DFT results

When [B(C$_{2}$H$_{4}$NO$_{2}$)(C$_{2}$H$_{5}$NO$_{2}$)(OH)$_{2}$](aq) (tetrahedral, singlet, ligand bound by 1 amine N and 1 carboxyl O, protonated at amine N; ligand, in any protonation state: glycinate) is calculated with ωB97M-V/SMD//B3LYP-D4 with no outer waters, the intrinsic atomic orbital charge on B is 0.88 e, the intrinsic atomic orbital charge on the C2H5NO2 ligand is 0.41 e, the intrinsic atomic orbital charge on the C2H4NO2 ligand is -0.49 e, the mean intrinsic atomic orbital charge per hydroxide ligand is -0.40 e and the intrinsic atomic orbital charge on the most positive H is 0.402 e.